We ran r²SCAN on Sr₄ZrN₄ (space group No. 2) and found that its electronic permittivity by r2SCAN is 5.68.
When the (102) surface of Nb5Ge3 (space group I4/mcm) is calculated with r²SCAN, the surface energy is 2.26 J/m2.
We ran Boltzmann equation in PET-MAD, on a structure that the potential relaxed and DFT didn't on Ag2ZnGeTe4 (space group I-4) (temperature: 300) and found that its share of the lattice thermal conductivity that is tunnelling between modes at 300 K by the Boltzmann equation in a learned potential is 4.26 %, its share of the heat-carrying phonons' scattering that is by four-phonon collisions at 300 K by the Boltzmann equation in a learned potential is 19.6 %, its free path beyond which half of the heat is carried at 300 K by the Boltzmann equation in a learned potential is 78.2 nm, its lattice thermal conductivity along a at 300 K by the Boltzmann equation in a learned potential is 1.79 W/(m K), its lattice thermal conductivity along b at 300 K by the Boltzmann equation in a learned potential is 1.79 W/(m K) and its lattice thermal conductivity along c at 300 K by the Boltzmann equation in a learned potential is 1.89 W/(m K).
When HfZn (space group No. 221) is calculated with r²SCAN (remark: −3.13 eV on another face), the adsorption energy of O by r2SCAN is -3.783 eV.
When the PtCd₂In (11-26) surface (space group No. 194) is calculated with RPBE, the surface energy is 0.58 J/m2.
We ran r²SCAN on Er₂Al (space group No. 62) and found that its bulk modulus is 61 GPa.
We ran RPBE on TbPd₂Ge (space group No. 62) and found that its adsorption energy of H by RPBE is -0.297 eV.
We ran r²SCAN on Nb₄₈InSi₁₅ (space group No. 1) and found that its density is 7.55 g/cm³, its energy above competing phases is 30 meV/atom, its cohesive energy is 6.39 eV/atom and its states at Fermi level is 0.61 per eV per atom.